Calculated properties

MgFe2PdO6 (R3, #146) by r²SCAN+U => mean atomic volume 10.3 Å^3/atom
Cs4Pd (P-6m2, #187) by r²SCAN+rVV10 => mean atomic volume 72.6 Å^3/atom